Simulation summary

Within r2SCAN+U, Na<sub>4</sub>CaFe<sub>3</sub>P<sub>4</sub>O<sub>16</sub> in P-1, no. 2 is found to have a shear modulus of 46 GPa and a Young's modulus of 118 GPa.